Calculated properties

Within r2SCANh, trigonal Cu18Sc17AlO36 (space group P-3m1) is found to have a ρ of 4.63 g/cm³ and a ΔE vs. competing phases of 9 meV/atom. hexagonal CaCd4O5 (space group P-6m2) was studied in r2SCAN meta-GGA, where its high-frequency dielectric constant ε∞ (r2SCAN) equals 5.01.